HSE06-D3(BJ)//r2SCAN+rVV10 gives the reaction HfCl4 → HfCl3* + Cl* at a full inhibitor layer of 1-hexyne (bound by BuCCH + OH* → C6H9* + H2O; 5.0 per nm²), less one molecule per cell, on amorphous HfO2 surface bearing 6.7 OH groups per nm² (simulation cell cross-section 1.19 nm²) (remark: not checked against measurements; one patch of a glass that a learned potential made) a reaction energy (from the separated reactants to the adsorbed products) of -1.69 eV.